Computed values

1. UPtIn (P-62m), element: H: DFT (r2SCAN) mean binding energy of hydrogen in the interstices 0.18 eV per atom, relative volume change on filling with hydrogen 3.1 %, moles of H atoms taken up per mole of host formula units 0.67, energy above the convex hull of competing phases when fully loaded with hydrogen 32 meV atom⁻¹, hydrogen-induced volume expansion per H atom 3.1 Å^3
2. Lu2Cu2In (P4/mbm): DFT (r2SCAN) mean binding energy of hydrogen in the interstices 0.60 eV per atom, relative volume change on filling with hydrogen 2.7 %, moles of H atoms taken up per mole of host formula units 2, energy above the convex hull of competing phases when fully loaded with hydrogen 70 meV atom⁻¹, average binding energy E_b of the hydrogen filling the structure 0.60 eV
3. Er2RhPd (P4/mmm), element: H: DFT (r2SCAN) (remark: 4f levels left out) mean binding energy of hydrogen in the interstices 0.33 eV per atom, relative volume change on filling with hydrogen 15.4 %, moles of H atoms taken up per mole of host formula units 4, energy above the convex hull of competing phases when fully loaded with hydrogen 130 meV atom⁻¹, hydrogen-induced volume expansion per H atom 3.0 Å^3
4. B2 YCu, element: H: DFT (r2SCAN) mean binding energy of hydrogen in the interstices 0.53 eV per atom, relative volume change on filling with hydrogen 2.2 %, moles of H atoms taken up per mole of host formula units 1, energy above the convex hull of competing phases when fully loaded with hydrogen 196 meV atom⁻¹, hydrogen-induced volume expansion per H atom 0.9 Å^3
5. B2 YZn (Pm-3m), element: H: DFT (r2SCAN) mean binding energy of hydrogen in the interstices 0.42 eV per atom, relative volume change on filling with hydrogen 25.1 %, moles of H atoms taken up per mole of host formula units 3, energy above the convex hull of competing phases when fully loaded with hydrogen 166 meV atom⁻¹